First-principles data

- NH2/H-terminated Si(100)-(2×1) (one of each per dimer, all NH2 on the same side of the dimer row), Cl atom (bonded to Si; Cl-Si 2.11 Å; one of 3 alike) of intact adsorbed SiCl4, surface concentration Γ = 0.85 nm⁻²: r2SCAN+rVV10 vertical position with respect to the top non-H surface atom prior to adsorption 0.1 Å
- Ir(111), with a quarter layer of O in fcc hollows (2×2), F atom (bonded to Ti, and to Ir of the surface; F-Ti 2.08 Å, F-surface Ir 2.06 Å) of intact adsorbed TiF4, coverage 0.98 per nm²: r2SCAN+rVV10 (remark: partly dissociated, with a bond stretched by over 18%; a bond of the surface opens) vertical position with respect to the top non-H surface atom prior to adsorption 0.8 Å
- clean wurtzite ZnO(10-10), F atom (bonded to Mo; F-Mo 1.83 Å; one of 2 alike) of intact adsorbed MoF6, surface concentration Γ = 0.75 nm⁻²: r2SCAN+rVV10 (remark: at best metastable, as a reacted form is lower; a bond of the surface opens) vertical position with respect to the top non-H surface atom prior to adsorption 2.3 Å
- OH/H-terminated Ge(100)-(2×1) (one of each per dimer, all OH on the same side of the dimer row), F atom (bonded to Ge of the surface; F-surface Ge 1.74 Å) of reacted ClF3 (split into ClF (with no bond to the surface) and 2 × F (on Ge)), surface concentration Γ = 0.78 nm⁻²: r2SCAN+rVV10 (remark: other products may be lower) vertical position with respect to the top non-H surface atom prior to adsorption 0.1 Å
- bare AlN(10-10), O atom (bonded to C, and to Al of the surface; O-C 1.33 Å, O-surface Al 1.77 Å; one of 2 alike) of intact adsorbed Mo(CO)6, coverage 1.08 per nm²: r2SCAN+rVV10 (remark: a bond of the surface opens) vertical position with respect to the top non-H surface atom prior to adsorption 1.5 Å
- bare InP(110) surface, F atom (in F3S, which has no bond to the surface; bonded to S; F-S 1.53 Å) of reacted SF6 (split into F3S (with no bond to the surface), 2 × F (on In) and F (on P)), surface concentration Γ = 0.68 nm⁻²: r2SCAN+rVV10 (remark: other products may be lower) vertical position with respect to the top non-H surface atom prior to adsorption 2.7 Å
- bare β-Si3N4(0001), F atom (bonded to Si of the surface; F-surface Si 1.58 Å) of reacted SF6 (split into F2S (on N) and 4 × F (on Si)), coverage 0.67 per nm²: r2SCAN+rVV10 (remark: the surface is metastable, as it has a lower form; other products may be lower) vertical position with respect to the top non-H surface atom prior to adsorption 1.0 Å
- amorphous HfO2 with 6.7 F atoms/nm², F atom (in a molecule with no bond to the surface) of intact adsorbed F2, surface concentration Γ = 0.84 nm⁻²: r2SCAN+rVV10 (remark: one small patch, and a learned potential made the glass; the surface is metastable, as it has a lower form; partly dissociated, with a bond stretched by over 18%; at best metastable, as a reacted form is lower) vertical position with respect to the top non-H surface atom prior to adsorption -0.9 Å
- zb-ZnS(110) with one H2S per outermost Zn, 1/3 dissociated into SH + H, F atom (in F5W; bonded to W; F-W 1.86 Å; one of 4 alike) of the adsorbed product of the step S-H* + WF6 → S-WF5* + HF, surface concentration Γ = 0.82 nm⁻²: r2SCAN+rVV10 (remark: the surface is metastable, as it has a lower form; the product may have lower forms) vertical position with respect to the top non-H surface atom prior to adsorption 2.4 Å
- clean (010) surface of β-Ga2O3, Si atom (in Cl4Si2; bonded to 2 Cl and Si, and to O of the surface; Si-Cl 2.05 to 2.09 Å, Si-Si 2.36 Å, Si-surface O 1.64 Å) of reacted Si2Cl6 (split into Cl4Si2 (on O) and 2 × Cl (on Ga)), surface concentration Γ = 0.73 nm⁻²: r2SCAN+rVV10 (remark: the surface is metastable, as it has a lower form; other products may be lower) vertical position with respect to the top non-H surface atom prior to adsorption 2.0 Å
- clean NiSi(010) surface (indexed in Pnma with b as the shortest axis), Si atom (bonded to 2 H and 2 N, and to 2 Ni of the surface) of intact adsorbed SiH2(NHtBu)2, surface concentration Γ = 0.44 nm⁻²: r2SCAN+rVV10 (remark: the thin slab distorts; the surface is metastable, as it has a lower form) vertical position with respect to the top non-H surface atom prior to adsorption 1.9 Å
- O-precovered Ru(0001) (0.25 ML, hcp sites, 2×2), Br atom (bonded to Ti, and to 2 Ru of the surface; Br-Ti 2.61 Å, Br-surface Ru 2.60 to 2.75 Å) of intact adsorbed TiBr4, surface concentration Γ = 0.99 nm⁻²: r2SCAN+rVV10 (remark: partly dissociated, with a bond stretched by over 18%; at best metastable, as a reacted form is lower; a bond of the surface opens) vertical position with respect to the top non-H surface atom prior to adsorption 1.1 Å